Calculated properties

At the r²SCAN level, Sc2Mg12N3 (R-3m) shows a ΔHf of -0.63 eV/atom.
According to r2SCAN+U, Cr2SnO4 (R-3m) has a ΔHf of -1.93 eV/atom.
According to r²SCAN, Cs4BaSr3Sb3AsO12 (P3) has a ΔHf of -2.17 eV/atom.
According to r²SCAN, Sm3AgSiSe3S4 (P6_3) has a ΔHf of -1.68 eV/atom.
At the HSE06+D3 level, InGaTeSe (R3m) shows a ΔHf of -0.49 eV/atom.
According to r²SCAN, Mn2NH (R-3m) has a ΔHf of -0.31 eV/atom.
At the r²SCAN level, YNbB4 (P6/mmm) shows a ΔHf of -0.79 eV/atom.
At the r²SCAN level, DySc2Ta3N6 (P6_3/mcm) shows a ΔHf of -1.78 eV/atom.